Computed values

A Zn interstitial defect in red copper oxide (space group Pn-3m) was studied in DD-RSH-CAM (remark: this charge state isn't settled), where its nearest-neighbor Zn-O distance (charge state +1) equals 2.26 Å and its nearest-neighbor Zn-O distance (charge state 0) equals 2.38 Å.

Within r2SCAN, a Zn substitutional on Pb in ordered PbZr0.5Ti0.5O3 (space group R3m) (at the 3a Wyckoff position with 9 O nearest neighbours, average distance 2.77 Å) (remark: this charge state isn't settled) is found to have a nearest-neighbor Zn-O distance (charge state +2) of 1.98 Å, a displacement of Zn from the lattice site in charge state +2 of 0.69 Å, a nearest-neighbor Zn-O distance (charge state +1) of 1.91 Å, a displacement of Zn from the lattice site in charge state +1 of 1.37 Å, a nearest-neighbor Zn-O distance (charge state 0) of 2.02 Å and a displacement of Zn from the lattice site in charge state 0 of 1.24 Å.

Within DD-RSH-CAM, a Zn interstitial defect in paratellurite (tellurium(IV) oxide) is found to have a nearest-neighbor Zn-O distance (charge state +2) of 1.95 Å and a nearest-neighbor Zn-O distance (charge state 0) of 1.92 Å.

Within DD-RSH-CAM, Zn on Si's site in HfSiO4 (space group I41/amd) (remark: this charge state isn't settled) is found to have a nearest-neighbor Zn-O distance (charge state 0) of 1.81 Å, a displacement of Zn from the lattice site in charge state 0 of 0.08 Å, a nearest-neighbor Zn-O distance (charge state -1) of 1.81 Å, a displacement of Zn from the lattice site in charge state -1 of 0.24 Å, a nearest-neighbor Zn-O distance (charge state -2) of 1.86 Å and a displacement of Zn from the lattice site in charge state -2 of 0.00 Å.

Within DD-RSH-CAM, a Zn interstitial defect in corundum-type gallium sesquioxide is found to have a nearest-neighbor Zn-O distance (charge state +2) of 2.03 Å.

Within HSE06, interstitial Zn in cubic Y2O3 (space group Ia-3) (remark: the guest may have taken a host atom's site) is found to have a nearest-neighbor Zn-O distance (charge state -2) of 2.33 Å.